* Fe-Co compound Fe2Co3 (#139), (001)-oriented surface, 7.1 Å slab: PBE work function Φ 4.03 eV
* 3C-silicon carbide, (110)-oriented surface, 4.6 Å thick hydrogen-passivated film: PBEsol electron affinity 2.68 eV
* Bi2GeTe4, neutral vacant Bi site (Va_{Bi}) (site 1 of 2) in a sheet, with +1% equibiaxial in-plane strain applied to a 28-atom cell: r²SCAN computed maximum bandgap in the neighbourhood of the Fermi energy 0.807 eV, computed occupied-unoccupied gap 0.000 eV
* ilmenite NaSbO3 (R-3): r²SCAN (remark: doubtful) hole conductivity effective mass (directional harmonic mean) 4.293 m_0